Ti5GeN4 (P63/mmc) | r2SCAN meta-GGA | shear modulus G: 147 GPa | Young's modulus: 366 GPa
La4Ti3O12 (R-3) | r2SCAN meta-GGA | crystallographic density D_x: 6.32 g/cm^3 | formation energy ΔE_cp relative to the most competing phases: 9 meV/atom | atomisation energy per atom: 7.01 eV atom⁻¹
SrCo4O8 (R-3m) | HSE06 hybrid DFT | theoretical VBM–CBM gap: 2.15 eV
Sr3Zn2Sb4 (C2/m) | r2SCAN+rVV10 | magnetization M: 0.00 μB/atom
Pd2ZrGa (Fm-3m), (331) surface | r2SCAN meta-GGA | E_surf: 1.57 J m-2
Na2SrMnV2O8 (P21/c), S interstitial defect | r2SCAN+U | S binding energy (one added atom): -2.29 eV | lattice volume expansion due to a single sulfur interstitial: 25.1 Å3 | ΔM_tot of the cell on adding one S atom: 0.00 Bohr magnetons
BaCu4P2 (R-3m), (11-20) surface | r2SCAN meta-GGA | vacuum work function: 3.37 eV
YZr5 (P-62m) | r2SCAN meta-GGA | crystallographic density D_x: 6.11 g/cm^3 | formation energy ΔE_cp relative to the most competing phases: 48 meV/atom | atomisation energy per atom: 5.38 eV atom⁻¹ | D(E_F): 0.69 per eV per atom
Cu2MgSiSe3S (Pmn21) | r2SCAN meta-GGA | shear modulus G: 27 GPa | Young's modulus: 71 GPa
K2Hf(BO3)2 (R-3m) | HSE06 hybrid DFT | theoretical VBM–CBM gap: 5.81 eV
ZrMn6Ge6 (P6/mmm) | r2SCAN meta-GGA | theoretical VBM–CBM gap: 0.00 eV
Ga4SiC4 (P63mc), (10-10) surface | r2SCAN+rVV10 (remark: a learned potential puts a cut that couldn't be used 1.02 J/m² lower) | electron affinity χ from a semilocal functional: 3.17 eV | ionization potential (semilocal DFT): 4.24 eV